Simulation summary

r2SCAN run on ScLiSe2 in R-3m, #166 finished: volume = 21 Å^3/atom
r2SCAN run on Ni2AcSb2 in P4mm, #99 finished: net magnetization = 0.0 μB per atom
r²SCAN+U run on Mo11CoBa12O48 in C2, #5 finished: density ρ = 4.88 g/cm³, energy above the convex hull of competing phases = 28 meV atom⁻¹
r2SCAN run on Al34GaGdN36 in P3m1, #156 finished: volume = 11 Å^3/atom